[HSE06] orthorhombic GePtO4 in Cmmm: calculated minimum direct band gap = 1.218 eV
[HSE06] rhombohedral MgHg4SSe4 in R3m: calculated minimum direct band gap = 0.302 eV, hole effective mass mh* harmonically averaged over directions = 0.093 m₀
[HISS] Y3ScO6 in R-3, +2% uniaxial strain along [11-20]: calculated minimum direct band gap = 7.003 eV
[HSE06] rhombohedral Sr3Ta2O8 in R-3m: calculated minimum direct band gap = 5.770 eV